First-principles data

LaTaNbPt2 in No. 119 by DFT-LDA (remark: doubtful: it includes the strain energy of another functional's geometry) → formation energy -0.40 eV/atom
Lu2S2Te in Immm by optB88-vdW → formation energy -2.01 eV/atom
SrZrCu2Zn2 in No. 164 by PET-OMAD-S (machine-learned potential) → formation energy -0.20 eV/atom
RhCu3 in No. 25 by optB88-vdW → formation energy 0.06 eV/atom